First-principles data

The etch step (*C)3SiH + HF(g) → (*C)2SiHF + *CH (HF breaking the Si-C back bond) on 4H-SiC(0001) with a monolayer of H (one on each outermost Si atom) (0.98 nm² supercell) was studied in r2SCAN+rVV10 (remark: on the hexagonally stacked one of this polytype's two terraces), where its highest occupied level of the slab (before the step, relative to vacuum) equals -6.13 eV, its lowest unoccupied level of the slab (before the step, relative to vacuum) equals -3.29 eV and its change in the cell's outward dipole (at the transition state, from the surface before the step) equals -0.06 e Å.
the fluorinated monoclinic HfO2(001) surface bearing 7.6 bridging F/nm², after 0.9 O/nm² were each substituted by 2 F (surface unit cell of 1.05 nm²) was studied in HSE06//r2SCAN+rVV10 (remark: a rebuilt layer, which a real surface needn't reach; the starting surface has a lower form), where its highest occupied level of the slab (relative to vacuum) equals -9.14 eV and its lowest unoccupied level of the slab (relative to vacuum) equals -3.21 eV.